Computed values

monoclinic HfNb$_6$Mo$_2$ (C2/m, monoclinic) was studied in r2SCAN, where its formation energy per atom equals -0.05 eV atom⁻¹. Within r2SCAN, Zr (Im-3m) (no spin) is found to have a formation energy per atom of 0.12 eV atom⁻¹. Within r2SCAN, rhombohedral PbSc$_{16}$Ge$_{15}$O$_{56}$ (R-3m, rhombohedral) is found to have a formation energy per atom of -2.72 eV atom⁻¹. Within r2SCAN, hexagonal titanium monotelluride (P6$_3$/mmc, hexagonal) is found to have a formation energy per atom of -0.76 eV atom⁻¹.